DFT results

sodium lutetium oxide (NaLuO2) [I41/amd, tetragonal], (001)-oriented surface, film 5.0 angstroms in thickness by vdW-DF-C09 → ionization potential (IP) 4.5 eV
Al3V3C4O4 [Pm], neutral C vacancy (site 2 of 4), 28-atom cell by optB88-vdW (remark: doubtful: the average over energy may be far from the value at the Fermi level itself, and can even change the other way) → N(E) within ~0.4 eV of E_F 0.356 states/eV per atom